DFT results

* monoclinic HfO₂, defect pair of an oxygen monovacancy and lanthanum replacing hafnium, on the O site with 3 Hf neighbours at a mean 2.08 Å, net spin 1 μB at charge 0 and 0 μB at charge -1: HSE06 (remark: the host also self-traps holes; such energies were too low in their lab check) vertical emission energy for radiative hole capture at charge state -1 3.64 eV, vertical photoionisation energy for hole release from charge state 0 5.51 eV